Calculated properties

[r2SCAN, an upper bound] SrFe2O4 (Cm): depth of the polar well = 1.4 meV per atom, barrier to reversing the polarisation = 1.4 meV per atom